According to r2SCAN, Hf2V2CN3 [Pmm2] has a formation energy from the elements of -1.36 eV per atom. At the PET-OMAD-S (machine-learned potential) level, chalcopyrite MgSiAs2 shows a formation energy from the elements of -0.28 eV per atom. According to PBEsol, Y2La4Pd3Pt3 [I4/mmm] has a formation energy from the elements of -0.90 eV per atom. At the HSE06 level, MoZnInF6 [P312] shows a formation energy from the elements of -2.32 eV per atom. At the PBEsol level, RbSnAs [R3m] shows a formation energy from the elements of -0.37 eV per atom. At the optB88-vdW level, NbV2C [Cmcm] shows a formation energy from the elements of -0.38 eV per atom. At the LDA level, RbKAuAs [P21/m] shows a formation energy from the elements of -0.54 eV per atom. At the r2SCAN level, Ni2AuAl [P4/mmm] shows a formation energy from the elements of -0.36 eV per atom. At the PET-MAD-S 1.6+D3(BJ) (machine-learned potential) level, NaK2AlF6 [Fm-3m] shows a formation energy from the elements of -3.54 eV per atom. According to HSE06, Mn2GaB6 [R-3m] has a formation energy from the elements of 0.05 eV per atom. According to RPA@r²SCAN, Ta2VNi [P4/mmm] has a formation energy from the elements of -0.06 eV per atom. According to WC, MgZrO3 [R32] (remark: doubtful: it includes the strain energy of another functional's geometry) has a formation energy from the elements of -3.07 eV per atom.